| formula | space group | functional | calculated min. direct gap [eV] | calculated band gap including spin-orbit coupling [eV] |
|---|---|---|---|---|
| CsNaTiBr6 | P312 | HSE06 hybrid DFT | 2.95 | 2.88 |